Computed values

HSE06-D3(BJ)//r2SCAN+rVV10 predicts that the reaction O-H* + Hf(MeCp)2Me2 → O-Hf(MeCp)Me2* + MeCpH (Hf(MeCp)2Me2 = dimethylbis(methylcyclopentadienyl)hafnium) at a full inhibitor layer of (dimethylamino)trimethylsilane (bound by SiMe3(NMe2) + H* → SiC3H9* + C2H7N; 2.5 per nm²), less one molecule per cell, on amorphous HfO2 with 6.7 OH per nm² (1.19 nm² cell) (remark: not checked against measurements; one patch of a glass that a learned potential made) has an E_TS − E(separated reactants) of 1.45 eV, a ΔE‡ (from the adsorbed state) of 2.74 eV, an increase in TS energy caused by the inhibitor, relative to the uninhibited surface, each at its best site of 1.61 eV, a reaction energy to the adsorbed products, relative to the separated reactants of -0.92 eV and a ΔE_r for non-interacting reactants going to non-interacting products of -0.31 eV.

harmonic transition-state theory on RPBE//rev-vdW-DF2 predicts that bond scission in SiH3OCH(CH3)2* giving CH3CH(CH3)O* and SiH3* on C49-TiSi2(021) terminated by Si atoms (lattice constants a < c < b) (remark: DFT didn't follow the whole path; the reactant is unbound in this method, so this means little) has a log10(k_1/s⁻¹), forward step, T = 200 °C of 2.2, a log10(k_1/s⁻¹), forward step, T = 300 °C of 4.0 and a log10(k_1/s⁻¹), forward step, T = 400 °C of 5.2.